DFT results

1. Se2 Ti1 (space group P6₃mc, no. 186), under biaxial strain of -3% in the (0001) plane: r2SCAN+rVV10 density of states within about 0.2 eV of the Fermi level 0.284 states/eV per atom
2. B2 RhFe, using the RhGa cell parameters: WC density of states within about 0.2 eV of the Fermi level 1.091 states/eV per atom, mean Fermi velocity 2.924 10⁵ m/s, spin polarisation near the Fermi level -80.37 %, largest spin moment on one atom 3.203 μB [measured: unstrained RhFe (CsCl type, Pm-3m): ordered moment 3.2 μB (for Fe, antiferromagnetic phase, neutron diffraction)]
3. Sr2HfFeO6 (space group Fm-3m): PBEsol+SOC density of states within about 0.2 eV of the Fermi level 0.361 states/eV per atom, largest spin moment on one atom 1.656 μB, largest orbital moment on one atom, in size 0.056 μB
4. Au2 Bi2 In3 (space group Fmm2, no. 42): PBEsol density of states within about 0.2 eV of the Fermi level 0.442 states/eV per atom
5. Al1 Cu2 Ga1 Y1 (space group I4mm, no. 107), external pressure of 5 GPa: LDA density of states within about 0.2 eV of the Fermi level 0.512 states/eV per atom
6. Al1 Co2 W1 (space group Fm3̄m, no. 225): PBEsol+SOC density of states within about 0.2 eV of the Fermi level 1.088 states/eV per atom, largest spin moment on one atom 0.822 μB, largest orbital moment on one atom, in size 0.065 μB
7. Mo3 Ti1 (space group R3̄m, no. 166), under biaxial strain of +3% in the (112̄0) plane: optB88-vdW density of states within about 0.2 eV of the Fermi level 0.806 states/eV per atom, mean Fermi velocity 5.359 10⁵ m/s
8. Ge3 Si1 W1 Zr1 (space group C2, no. 5): PBEsol density of states within about 0.2 eV of the Fermi level 0.391 states/eV per atom
9. Br2 I2 Ir1 (space group Cmmm, no. 65): rev-vdW-DF2 density of states within about 0.2 eV of the Fermi level 0.926 states/eV per atom
10. S1 Ta1 (space group P6₃/mmc, no. 194): vdW-DF2 density of states within about 0.2 eV of the Fermi level 0.701 states/eV per atom, mean Fermi velocity 5.466 10⁵ m/s, shear modulus (Hill average) 70.51 GPa, Young's modulus (Hill average) 183.7 GPa, elastic constant C11 214.0 GPa, elastic constant C12 119.2 GPa
11. Fe7Cu (space group Fm-3m): HSE12s density of states within about 0.2 eV of the Fermi level 0.448 states/eV per atom, spin polarisation near the Fermi level -51.03 %, largest spin moment on one atom 3.319 μB
12. ordered Hg₀.₆Cd₀.₄Te (space group R3̄m, no. 166): MVS (remark: doubtful) density of states within about 0.2 eV of the Fermi level 0.383 states/eV per atom
13. SnTe2 (space group R-3m): r2SCAN+D3(BJ) density of states within about 0.2 eV of the Fermi level 0.533 states/eV per atom, mean Fermi velocity 5.002 10⁵ m/s, shear modulus (Hill average) 11.91 GPa, Young's modulus (Hill average) 31.68 GPa, elastic constant C11 68.72 GPa, elastic constant C12 29.01 GPa
14. V2Cu (space group Fmmm), +2.4% biaxial strain in the (001) plane, other dimensions held: PBEsol (remark: doubtful: the k-mesh, or the interpolation on it, may be too coarse) density of states within about 0.2 eV of the Fermi level 0.873 states/eV per atom
15. Eu1 Se2 (space group P4/nmm, no. 129), using the LaSe₂ cell parameters: r2SCAN density of states within about 0.2 eV of the Fermi level 1.293 states/eV per atom, spin polarisation near the Fermi level 84.23 %, largest spin moment on one atom 6.281 μB
16. CuIn2AlO5 (space group P3m1): rev-vdW-DF2 density of states within about 0.2 eV of the Fermi level 0.247 states/eV per atom
17. YPt3Ge (space group P4mm): r2SCAN-L density of states within about 0.2 eV of the Fermi level 0.399 states/eV per atom
18. Nb4GaC2As (space group P-6m2), at 3 GPa: r2SCAN density of states within about 0.2 eV of the Fermi level 0.325 states/eV per atom
19. Co3 Ge3 Pd1 Si1 (space group Cm, no. 8), under biaxial strain of -2.4% in the (100) plane: r2SCAN density of states within about 0.2 eV of the Fermi level 0.465 states/eV per atom, energy relative to the unstrained cell 10.33 meV/atom, mean in-plane stress, positive in tension -5.407 GPa
20. Cd1 I4 Ta1 (space group C2/m, no. 12): rev-vdW-DF2 (remark: doubtful: a missing or small moment may come from starting with too little spin, or none) density of states within about 0.2 eV of the Fermi level 0.580 states/eV per atom
21. Cu1 O1 (space group P4₂/mmc, no. 131), under biaxial strain of +1.5% in the (110) plane: r2SCAN density of states within about 0.2 eV of the Fermi level 0.548 states/eV per atom, mean Fermi velocity 3.022 10⁵ m/s, energy relative to the unstrained cell 1.825 meV/atom, mean in-plane stress, positive in tension 1.970 GPa
22. Ga1 Ir1 Ni1 Pt1 (space group P4/nmm, no. 129): r2SCAN density of states within about 0.2 eV of the Fermi level 0.688 states/eV per atom, spin polarisation near the Fermi level -50.39 %, largest spin moment on one atom 0.960 μB
23. Mo1 V7 (space group P4/mmm, no. 123): MS0 density of states within about 0.2 eV of the Fermi level 1.567 states/eV per atom
24. Fe1 Ga1 Pt2 (space group I4/mmm, no. 139), uniaxially strained by +2% along [001], zero transverse strain: r2SCAN density of states within about 0.2 eV of the Fermi level 0.345 states/eV per atom, mean Fermi velocity 6.400 10⁵ m/s, spin polarisation near the Fermi level -35.11 %, largest spin moment on one atom 3.150 μB